DFT results

Rh2Al3 in P-3m1 was studied in PBEsol, where its formation enthalpy equals -0.81 eV per atom.

Al2Tl2Li4Se3S5 in #1 was studied in r2SCAN (remark: doubtful: it includes the strain energy of another functional's geometry), where its formation enthalpy equals -1.09 eV per atom.

Within rev-vdW-DF2, CoCuCl3 in #36 is found to have a formation enthalpy of -0.58 eV per atom.

Rh3Ti5 in #229 was studied in mBEEF, where its formation enthalpy equals -0.70 eV per atom.